Simulation summary

optB88-vdW//r2SCAN+rVV10 gives the reaction [C2H3O2]* + Hf(MeCp)2Me(OMe) → Me* + [C2H3O2]Hf(MeCp)2(OMe) (Hf(MeCp)2Me(OMe) = methoxo(methyl)bis(methylcyclopentadienyl)hafnium) at a full inhibitor layer of acetic acid (bound by AcOH + OH* → C2H3O2* + H2O; 3.4 per nm²) on a-SiO2 slab with 4.1 surface OH per nm² (1.45 nm² surface unit cell) (remark: not checked against measurements; an unconfirmed saddle; one patch of a glass that a learned potential made; the slab has a lower form) a transition-state energy (relative to the separated reactants) of 0.78 eV and an activation barrier (from the adsorbed state) of 1.92 eV.
optB88-vdW//r2SCAN+rVV10 predicts that the reaction O-H* + Hf(NMe2)4 → O-Hf(NMe2)3* + HNMe2 (Hf(NMe2)4 = tetrakis(dimethylamido)hafnium) at a full inhibitor layer of 3-hexyne (bound by hexyne + H* → C6H11*; 2.5 per nm²), less one molecule per cell, on a-HfO2 slab with 6.7 surface OH per nm² (1.19 nm² surface unit cell) (remark: not checked against measurements; one patch of a glass that a learned potential made) has a transition-state energy (relative to the separated reactants) of -1.00 eV, an activation barrier (from the adsorbed state) of 0.31 eV, a shift of the transition-state energy by the inhibitor (inhibited less uninhibited surface, each at its best site) of 1.02 eV, a reaction energy (from the separated reactants to the adsorbed products) of -2.00 eV and a reaction energy (from the separated reactants to the separated products) of -1.55 eV.
r2SCAN+rVV10 predicts that the reaction N-H* + MoO2Cl2 → N-MoO2Cl* + HCl at a full inhibitor layer of HCOOH (bound by HCOOH + NH2* → CHO2* + NH3; 4.3 per nm²), less one molecule per cell, on NH2/NH-terminated amorphous Si3N4 (4.3 NH2/nm², 4.3 NH/nm²) (1.16 nm² surface unit cell) (remark: not checked against measurements; its edge-sharing tetrahedra may be unusually reactive; one patch of a glass that a learned potential made; the slab has a lower form) has a transition-state energy (relative to the separated reactants) of 0.10 eV, an activation barrier (from the adsorbed state) of 1.25 eV, a reaction energy (from the separated reactants to the adsorbed products) of -0.58 eV and a reaction energy (from the separated reactants to the separated products) of -0.13 eV.
PBE0-D3(BJ) on r2SCAN+rVV10 geometries gives the reaction Si-CH3 + H2 → Si-H + CH4 of one molecule with one Si-CH3 bond in hydrogenated amorphous silicon carbide (SiC:H) with 42% H (modelled as Si40C44H60) (at one 1.86 Å bond picked as typical, with the attacked Si bonded to 4 C, and the leaving C to 3 H and 1 Si at angles of 107°, 113° and 114° to the bond) (remark: barely checked against measurements; the glass is a bond-switching model; other bonds change too; probably about 0.2 eV too low, to judge by coupled cluster on molecules) a transition-state energy (relative to the free gas and the empty glass) of 2.87 eV and an activation barrier (from the molecule's lowest state beside the bond) of 2.95 eV.
optB88-vdW//r2SCAN+rVV10 gives the reaction HfCp(NMe2)3 → C11H22HfN3* + H* (by C-H scission; HfCp(NMe2)3 = (cyclopentadienyl)tris(dimethylamido)hafnium) at a full inhibitor layer of methanethiol (bound by MeSH → CH3S* + ½ H2; 6.3 per nm²), less one molecule per cell, on Ru(0001) (clean surface) (1.57 nm² surface unit cell) (remark: not checked against measurements; the inhibitors move aside, over an unknown barrier) a transition-state energy (relative to the separated reactants) of -0.02 eV, an activation barrier (from the adsorbed state) of 0.86 eV, a shift of the transition-state energy by the inhibitor (inhibited less uninhibited surface, each at its best site) of 2.16 eV and a reaction energy (from the separated reactants to the adsorbed products) of -0.38 eV.
optB88-vdW//r2SCAN+rVV10 gives the reaction Mo(CO)6 → Mo(CO)5* + CO at a full inhibitor layer of hexanethiol (bound by HexSH + OH* → C6H13S* + H2O; 4.5 per nm²) on a-Al2O3 slab with 7.2 surface OH per nm² (1.11 nm² surface unit cell) (remark: not checked against measurements; from a constrained structure, not a true saddle; one patch of a glass that a learned potential made; the slab has a lower form) a transition-state energy (relative to the separated reactants) of 4.47 eV and an activation barrier (from the adsorbed state) of 5.10 eV.
optB88-vdW//r2SCAN+rVV10 predicts that the reaction [C6H6N]* + MoCl5 → Cl* + [C6H6N]MoCl4 at a full inhibitor layer of aniline (bound by aniline + OH* → C6H6N* + H2O; 3.9 per nm²), less one molecule per cell, on a-Ta2O5 slab with 4.7 surface OH per nm² (1.27 nm² surface unit cell) (remark: not checked against measurements; an unconfirmed saddle; one patch of a glass that a learned potential made; the slab has a lower form) has a transition-state energy (relative to the separated reactants) of -0.47 eV.
optB88-vdW//r2SCAN+rVV10 gives the reaction Ru(tmm)(CO)3 → Ru(tmm)(CO)2* + CO* (Ru(tmm)(CO)3 = tricarbonyl(trimethylenemethane)ruthenium) at a full inhibitor layer of CF3COOH (bound by CF3COOH → C2O2F3* + ½ H2; 6.1 per nm²) on bare Cu(111) (1.48 nm² cell) (remark: not checked against measurements; a surface atom is drawn up, over an unknown barrier; an unconfirmed saddle) a transition-state energy (relative to the separated reactants) of 1.45 eV, an activation barrier (from the adsorbed state) of 1.89 eV and a shift of the transition-state energy by the inhibitor (inhibited less uninhibited surface, each at its best site) of 1.49 eV.
RPBE//r2SCAN+rVV10 gives the reaction SiCl4(g) → SiCl3* + Cl* (dissociative adsorption) at two neighbouring atoms of a step's edge (bare Si and bare Si) on otherwise H-passivated 4H-SiC(000-1) surface with bilayer-high steps (surface cell area 2.62 nm²) (remark: r2SCAN+rVV10 missed its lab check on barriers; a spin crossing wasn't calculated; a structure isn't fully relaxed; its electronic state is in doubt) a transition-state energy (relative to the separated reactants) of 0.76 eV.
RPBE//r2SCAN+rVV10 predicts that the reaction RuCpEt(CO)2 → Ru(C5H5)(CO)2* + Et* (RuCpEt(CO)2 = dicarbonyl(cyclopentadienyl)(ethyl)ruthenium) on pristine C54-TiSi2(001) (1.57 nm² surface unit cell) (remark: r2SCAN+rVV10 missed its lab check on barriers; a higher saddle may lie on the way; the slab has a lower form) has a transition-state energy (relative to the separated reactants) of 0.73 eV.
r2SCAN+rVV10 gives the reaction O-H* + Hf(NMe2)4 → O-Hf(NMe2)3* + HNMe2 (Hf(NMe2)4 = tetrakis(dimethylamido)hafnium) at a full inhibitor layer of aniline (bound by aniline + OH* → C6H6N* + H2O; 2.3 per nm²) on hydroxylated monoclinic ZrO2(-111), with 4.5 bridging OH per nm² (1.33 nm² cell) (remark: not checked against measurements; the top may be a constrained point on the way into the layer) a transition-state energy (relative to the separated reactants) of -0.63 eV and a shift of the transition-state energy by the inhibitor (inhibited less uninhibited surface, each at its best site) of 1.85 eV.
optB88-vdW//r2SCAN+rVV10 predicts that the reaction [C8H17S]* + MoCl5 → Cl* + [C8H17S]MoCl4* at a full inhibitor layer of 1-octanethiol (bound by OctSH → C8H17S* + ½ H2; 5.9 per nm²) on Mo(110) (clean surface) (1.54 nm² surface unit cell) (remark: not checked against measurements; the top may be a constrained point on the way into the layer) has a transition-state energy (relative to the separated reactants) of 2.09 eV.